{"compound": "MgZnSnO4", "space_group": "Imma", "method": "PBEsol", "lowest optical phonon at the zone centre (negative if imaginary) [cm⁻¹]": 109.5, "mean electronic relative permittivity": 4.065, "mean lattice thermal conductivity at 300 K [W/(m K)]": 18.17, "mean lattice thermal conductivity at 300 K with a single isotope of each element [W/(m K)]": 18.71, "long-wavelength refractive index (mean over directions)": 2.016}